compound  symmetry  case  theory  result
PbSnPF  #38  -  DFT (PBEsol)  longest distance from P to its first shell of neighbours 2.810 Å
AgInPBr  #24  at 4 GPa  DFT (PBEsol)  longest distance from P to its first shell of neighbours 2.425 Å; change in volume -8.798 %